Simulation summary

According to PBE0-D3(BJ)//ωB97X-D3(BJ), the electron-attachment-induced cleavage of vapor-phase GaFCl2 into neutral GaCl2 and the atomic fluorine anion (remark: not checked against measurements) has a thermodynamic threshold energy at 0 K of 1.77 eV.
According to CCSD(T)//ωB97X-D3(BJ), the gas-phase dissociative electron attachment e⁻ + CH3CHF2 → CH3CF2 + H⁻ (parent molecule: 1,1-difluoroethane) (remark: not checked against measurements) has a thermodynamic threshold energy at 0 K of 3.57 eV.
At the r²SCAN-D4//ωB97X-D3(BJ) level, the gas-phase ion-pair formation e⁻ + HfH(NMe2)3 → Hf(NMe2)3⁺ + H⁻ + e⁻ (remark: not checked against measurements) shows a thermodynamic threshold energy at 0 K of 8.01 eV.
At the PBE0-D3(BJ)//ωB97X-D3(BJ) level, the gas-phase dissociative ionization e⁻ + SiCl3(SH) → SiCl3 + SH⁺ + 2 e⁻ (remark: not checked against measurements) shows a thermodynamic threshold energy at 0 K of 14.06 eV.
According to B2GP-PLYP-D3(BJ)//ωB97X-D3(BJ), the gas-phase dissociative electron attachment e⁻ + nBuSH → nBu + SH⁻ (parent molecule: 1-butanethiol) (remark: not checked against measurements) has a thermodynamic threshold energy at 0 K of 0.87 eV.
At the ωB97M-V//ωB97X-D3(BJ) level, the gas-phase dissociative electron attachment e⁻ + GeMe3(dmae) → GeMe3 + dmae⁻ (dmae: 2-dimethylaminoethoxo) (remark: not checked against measurements) shows a thermodynamic threshold energy at 0 K of 2.28 eV.
At the CCSD(T)//ωB97X-D3(BJ) level, the gas-phase dissociative ionization e⁻ + AlO(OH) → AlO + OH⁺ + 2 e⁻ (remark: not checked against measurements) shows a thermodynamic threshold energy at 0 K of 17.78 eV.
At the r²SCAN-D4//ωB97X-D3(BJ) level, the gas-phase dissociative ionization e⁻ + ZrCl4(NMe3) → ZrCl3(NMe3)⁺ + Cl + 2 e⁻ (remark: not checked against measurements) shows a thermodynamic threshold energy at 0 K of 10.42 eV.
According to CCSD(T)//ωB97X-D3(BJ), the gas-phase dissociative electron attachment e⁻ + AlMeCl2 → AlMeCl + Cl⁻ (remark: not checked against measurements) has a thermodynamic threshold energy at 0 K of 1.59 eV.
According to B2GP-PLYP-D3(BJ)//ωB97X-D3(BJ), the gas-phase dissociative electron attachment e⁻ + GaEt3 → GaEt2 + C2H5⁻ (remark: not checked against measurements) has a thermodynamic threshold energy at 0 K of 3.30 eV.
At the PBE0-D3(BJ)//ωB97X-D3(BJ) level, Cl atom elimination from NF2Cl upon gas-phase electron capture to leave the NF2⁻ anion (remark: not checked against measurements) shows a thermodynamic threshold energy at 0 K of 0.59 eV.
According to ωB97M-V//ωB97X-D3(BJ), the gas-phase ion-pair formation e⁻ + BEt3 → BEt2⁺ + C2H5⁻ + e⁻ (remark: not checked against measurements) has a thermodynamic threshold energy at 0 K of 10.30 eV.
According to ωB97M-V//ωB97X-D3(BJ), the gas-phase dissociative ionization e⁻ + HOF → OF⁺ + H + 2 e⁻ (remark: not checked against measurements) has a thermodynamic threshold energy at 0 K of 16.82 eV.
According to PBE0-D3(BJ)//ωB97X-D3(BJ), the SH⁻ + V DEA channel of gaseous V(SH) (remark: not checked against measurements; a ground state's spin is unsure) has a thermodynamic threshold energy at 0 K of 1.43 eV.
At the B2GP-PLYP-D3(BJ)//ωB97X-D3(BJ) level, the gas-phase dissociative electron attachment e⁻ + Pt(CO)2(OH2) → Pt(CO)2⁻ + H2O (remark: not checked against measurements) shows a thermodynamic threshold energy at 0 K of -0.76 eV.
At the ωB97M-V//ωB97X-D3(BJ) level, the gas-phase dissociative electron attachment e⁻ + GeMe3I → GeMe2I + CH3⁻ (remark: not checked against measurements) shows a thermodynamic threshold energy at 0 K of 3.28 eV.
According to B2GP-PLYP-D3(BJ)//ωB97X-D3(BJ), the gas-phase dissociative ionization e⁻ + TiCl4(PMe3) → TiCl3(PMe3)⁺ + Cl + 2 e⁻ (remark: not checked against measurements) has a thermodynamic threshold energy at 0 K of 10.09 eV.
At the B2GP-PLYP-D3(BJ)//ωB97X-D3(BJ) level, the gas-phase dissociative ionization e⁻ + SiEtF2 → SiEtF⁺ + F + 2 e⁻ (remark: not checked against measurements) shows a thermodynamic threshold energy at 0 K of 13.66 eV.
According to B2GP-PLYP-D3(BJ)//ωB97X-D3(BJ), the gas-phase dissociative ionization e⁻ + TiMe3 → TiMe2 + CH3⁺ + 2 e⁻ (remark: not checked against measurements) has a thermodynamic threshold energy at 0 K of 12.47 eV.
According to ωB97M-V//ωB97X-D3(BJ), the gas-phase dissociative ionization e⁻ + CrF → Cr⁺ + F + 2 e⁻ (remark: not checked against measurements) has a thermodynamic threshold energy at 0 K of 11.74 eV.
According to ωB97M-V//ωB97X-D3(BJ), the process CHBr(g) + e⁻ → CBr(g) + H⁺(g) + 2e⁻ (remark: a ground state's spin is unsure) has a thermodynamic threshold energy at 0 K of 16.90 eV.
At the PBE0-D3(BJ)//ωB97X-D3(BJ) level, the gas-phase dissociative ionization e⁻ + GeH2(OMe)2 → GeH2(OMe)⁺ + OCH3 + 2 e⁻ (remark: not checked against measurements) shows a thermodynamic threshold energy at 0 K of 10.97 eV.
At the B2GP-PLYP-D3(BJ)//ωB97X-D3(BJ) level, the gas-phase dissociative ionization e⁻ + LuMe2 → LuMe⁺ + CH3 + 2 e⁻ (remark: not checked against measurements) shows a thermodynamic threshold energy at 0 K of 8.43 eV.
According to CCSD(T)//ωB97X-D3(BJ), the gas-phase ion-pair process e⁻ + TaCl(NH2) → TaCl⁺ + NH2⁻ + e⁻ (remark: not checked against measurements; a ground state's spin is unsure) has a thermodynamic threshold energy at 0 K of 11.39 eV.